First-principles data

- W$_2$Te$_3$Se (P$\bar{6}$m2, no. 187): HSE06 calculated direct band gap 0.57 eV, calculated band-gap energy (incl. SOC) 0.29 eV, calculated lowest direct energy gap with spin–orbit effects 0.29 eV
- ZrTe$_4$ (P4/mcc, no. 124): r2SCAN+rVV10 partial DOS of Zr 4d states at E$_F$ per eV and Zr atom 0.55, partial DOS of Te 5s states at E$_F$ per eV and Te atom 0.007, partial DOS of Te 5p states at E$_F$ per eV and Te atom 0.15
- TlPu$_2$Br$_6$ (P$\bar{3}$1m, no. 162): r2SCAN+rVV10 minimum plutonium–bromine bond distance d$_{min}$ 2.94 Å, minimum thallium–bromine bond distance d$_{min}$ 3.28 Å
- EuPdCuP2 (I-4m2): r2SCAN average Bader charge of Eu 1.39 e, average Bader charge of Pd -0.31 e, average Bader charge of Cu 0.25 e, average Bader charge of P -0.66 e